At the detailed balance with unit sticking on r²SCAN+rVV10//rev-vdW-DF2 level, Ru(EtCp)(dmpd) adsorbed on Ru(10-15) (dmpd: 2,4-dimethylpentadienyl) (remark: the same calculation in rev-vdW-DF2 missed its lab check on binding energies) shows a log₁₀ of the desorption rate coefficient in s⁻¹ at 200 °C of -32.5, a log₁₀ of the desorption rate coefficient in s⁻¹ at 300 °C of -23.8 and a log₁₀ of the desorption rate coefficient in s⁻¹ at 400 °C of -17.7.
According to detailed balance with unit sticking on rev-vdW-DF2, CH3NC(CH3)NCH2 adsorbed on Ni/Si-terminated NiSi(111) (remark: this method missed its lab check on binding energies) has a log₁₀ of the desorption rate coefficient in s⁻¹ at 200 °C of -13.8, a log₁₀ of the desorption rate coefficient in s⁻¹ at 300 °C of -8.0 and a log₁₀ of the desorption rate coefficient in s⁻¹ at 400 °C of -3.9.
According to detailed balance with unit sticking on optB88-vdW//rev-vdW-DF2, SiF<sub>3</sub>CH<sub>3</sub>* on the Si-terminated hexagonal MoSi<sub>2</sub>(10-11) surface (remark: the same calculation in rev-vdW-DF2 missed its lab check on binding energies) has a log₁₀ of the desorption rate coefficient in s⁻¹ at 200 °C of 11.7, a log₁₀ of the desorption rate coefficient in s⁻¹ at 300 °C of 12.3 and a log₁₀ of the desorption rate coefficient in s⁻¹ at 400 °C of 12.6.
At the detailed balance with unit sticking on optB88-vdW//rev-vdW-DF2 level, HN(CH3)2 adsorbed on Mo(111) (remark: the same calculation in rev-vdW-DF2 missed its lab check on binding energies) shows a log₁₀ of the desorption rate coefficient in s⁻¹ at 200 °C of 2.7, a log₁₀ of the desorption rate coefficient in s⁻¹ at 300 °C of 5.0 and a log₁₀ of the desorption rate coefficient in s⁻¹ at 400 °C of 6.6.
At the detailed balance with unit sticking on rev-vdW-DF2 level, the CH<sub>2</sub>CHCHCH<sub>2</sub> adsorbate on Rh(211) (remark: this method missed its lab check on binding energies) shows a log₁₀ of the desorption rate coefficient in s⁻¹ at 200 °C of -12.6, a log₁₀ of the desorption rate coefficient in s⁻¹ at 300 °C of -7.4 and a log₁₀ of the desorption rate coefficient in s⁻¹ at 400 °C of -3.7.
At the detailed balance with unit sticking on r²SCAN+rVV10//rev-vdW-DF2 level, AlH<sub>3</sub> adsorbed on the Al-terminated RuAl(100) surface (remark: the same calculation in rev-vdW-DF2 missed its lab check on binding energies) shows a log₁₀ of the desorption rate coefficient in s⁻¹ at 200 °C of -10.6, a log₁₀ of the desorption rate coefficient in s⁻¹ at 300 °C of -5.8 and a log₁₀ of the desorption rate coefficient in s⁻¹ at 400 °C of -2.5.
According to detailed balance with unit sticking on optB88-vdW//rev-vdW-DF2, F* on Si-terminated IrSi(011) (lattice axes b < a < c) (remark: the same calculation in rev-vdW-DF2 missed its lab check on binding energies) has a log₁₀ of the desorption rate coefficient in s⁻¹ at 200 °C of -43.2, a log₁₀ of the desorption rate coefficient in s⁻¹ at 300 °C of -33.1 and a log₁₀ of the desorption rate coefficient in s⁻¹ at 400 °C of -26.0.
At the detailed balance with unit sticking on rev-vdW-DF2 level, c-CH<sub>2</sub>CH<sub>2</sub>CH<sub>2</sub>CH<sub>2</sub>CH<sub>2</sub>/Cu(111) (remark: this method missed its lab check on binding energies) shows a log₁₀ of the desorption rate coefficient in s⁻¹ at 200 °C of 11.1, a log₁₀ of the desorption rate coefficient in s⁻¹ at 300 °C of 11.8 and a log₁₀ of the desorption rate coefficient in s⁻¹ at 400 °C of 12.3.
At the detailed balance with unit sticking on rev-vdW-DF2 level, adsorbed SiI<sub>3</sub>OC(CH<sub>3</sub>)(CHC(CH<sub>3</sub>)(O)) on CoSi<sub>2</sub>(111) with Si termination (remark: this method missed its lab check on binding energies; a lower, chelated state may have been missed) shows a log₁₀ of the desorption rate coefficient in s⁻¹ at 200 °C of 5.9, a log₁₀ of the desorption rate coefficient in s⁻¹ at 300 °C of 8.4 and a log₁₀ of the desorption rate coefficient in s⁻¹ at 400 °C of 10.1.
At the detailed balance with unit sticking on optB88-vdW//rev-vdW-DF2 level, AlHBr<sub>2</sub> adsorbed on the Al-terminated Al<sub>3</sub>Ti(110) surface (remark: the same calculation in rev-vdW-DF2 missed its lab check on binding energies) shows a log₁₀ of the desorption rate coefficient in s⁻¹ at 200 °C of -4.1, a log₁₀ of the desorption rate coefficient in s⁻¹ at 300 °C of -0.4 and a log₁₀ of the desorption rate coefficient in s⁻¹ at 400 °C of 2.1.
At the detailed balance with unit sticking on optB88-vdW//rev-vdW-DF2 level, NbCl<sub>4</sub> adsorbed on the Si-terminated NbSi<sub>2</sub>(10-12) surface (remark: the same calculation in rev-vdW-DF2 missed its lab check on binding energies) shows a log₁₀ of the desorption rate coefficient in s⁻¹ at 200 °C of -9.6, a log₁₀ of the desorption rate coefficient in s⁻¹ at 300 °C of -4.7 and a log₁₀ of the desorption rate coefficient in s⁻¹ at 400 °C of -1.3.
According to detailed balance with unit sticking on r²SCAN+rVV10//rev-vdW-DF2, SiH<sub>4</sub> adsorbed at the Ni-terminated (100) face of δ-Ni<sub>2</sub>Si, with axes b < a < c (remark: the same calculation in rev-vdW-DF2 missed its lab check on binding energies) has a log₁₀ of the desorption rate coefficient in s⁻¹ at 200 °C of -5.3, a log₁₀ of the desorption rate coefficient in s⁻¹ at 300 °C of -1.7 and a log₁₀ of the desorption rate coefficient in s⁻¹ at 400 °C of 0.8.
According to detailed balance with unit sticking on rev-vdW-DF2, the adsorption system BH<sub>2</sub>OC(CH<sub>3</sub>)(CHC(CH<sub>3</sub>)(O)) on iridium (111) (remark: this method missed its lab check on binding energies; some starts fell apart, so it may be short-lived) has a log₁₀ of the desorption rate coefficient in s⁻¹ at 200 °C of -3.8, a log₁₀ of the desorption rate coefficient in s⁻¹ at 300 °C of 0.2 and a log₁₀ of the desorption rate coefficient in s⁻¹ at 400 °C of 2.9.
According to detailed balance with unit sticking on r²SCAN+rVV10//rev-vdW-DF2, F adatom on Al/Co-terminated CoAl(110) (remark: the same calculation in rev-vdW-DF2 missed its lab check on binding energies; the slab's lower magnetic state isn't used) has a log₁₀ of the desorption rate coefficient in s⁻¹ at 200 °C of -34.9, a log₁₀ of the desorption rate coefficient in s⁻¹ at 300 °C of -26.3 and a log₁₀ of the desorption rate coefficient in s⁻¹ at 400 °C of -20.3.
According to detailed balance with unit sticking on rev-vdW-DF2, WOF<sub>3</sub> on Si-terminated tetragonal WSi<sub>2</sub>(112) (remark: this method missed its lab check on binding energies; some starts fell apart, so it may be short-lived) has a log₁₀ of the desorption rate coefficient in s⁻¹ at 200 °C of -15.9, a log₁₀ of the desorption rate coefficient in s⁻¹ at 300 °C of -9.8 and a log₁₀ of the desorption rate coefficient in s⁻¹ at 400 °C of -5.6.
According to detailed balance with unit sticking on r²SCAN+rVV10//rev-vdW-DF2, surface fragment Al(Me-amd)Cl<sub>2</sub> on the Al/Rh-terminated (110) face of RhAl (Me-amd: N,N'-dimethylacetamidinate) (remark: the same calculation in rev-vdW-DF2 missed its lab check on binding energies) has a log₁₀ of the desorption rate coefficient in s⁻¹ at 200 °C of -0.7, a log₁₀ of the desorption rate coefficient in s⁻¹ at 300 °C of 3.0 and a log₁₀ of the desorption rate coefficient in s⁻¹ at 400 °C of 5.5.